Simulation summary

PtAuGa2 (Pmc21), (010) surface, 12.7 Å film
functional: DFT (PBEsol)
work function: 4.62 eV